Compound & Space group & System & Theory & Remark & ⁶⁹Ga A-tensor eigenvalue of least magnitude [MHz] & ⁶⁹Ga principal hyperfine coupling constant (second largest in magnitude) [MHz] & Principal value of A(⁶⁹Ga) with the greatest magnitude [MHz] \\
\hline
wurtzite GaN & P63mc & interstitial Ir, charge 0, spin 1/2, about Cs symmetry, nucleus: Ga with 4 N at 1.95 to 1.99 Å and 1 Ir at 2.58 Å, 2.58 Å from the atom with the most spin, mean of 2 alike & HSE06 hybrid DFT & the isotropic part lacks core polarization & -10.8 & -12.3 & -12.9 \\